First-principles data

crystal; symmetry; system; method; electron affinity [eV]
Sc4GeO8; C2/m; (100) surface, 10.1 Å film; r2SCAN+D3(BJ); 4.01
Hf₃N₄; #12; (0 0 1) face, 16.2 Å thick film; GGA-PBEsol; 4.29
BaScAgS₂Se; #63; (1 1 0) face, 3.8 Å thick film; r2SCAN+rVV10; 3.42
NaAlP₂Se₆; -; nanosheet; r2SCAN+rVV10; 3.78
BaBiS₂F; #129; (1 0 1) face, 11.8 Å thick film; vdW-DF3-opt1; 4.01
ScTeI; Pmmn; sheet, 2 layers; HISS; 4.05
CaInBr₃; -; (010)-oriented film, ~14 Å thick, outermost In replaced by Tl; TASK; 1.30
SrMg₂O₃; #71; (1 0 0) face, 8.3 Å thick film; r2SCAN+D3(BJ)-ATM; 1.88
ordered ZnS₀.₄Se₀.₂Te₀.₄; #160; (112̄0) face, 8.1 Å thick film; GGA-PBEsol; 3.53
ordered Ga₀.₆Al₀.₄P; #5; (1 0 0) face, 8.6 Å thick film; r2SCAN+D3(BJ); 3.54
YH₂Cl; #191; (112̄0) face, 15.2 Å thick film; LDA; 4.04
ZrNH; #216; (1 1 0) face, 7.0 Å thick film; HISS; 2.13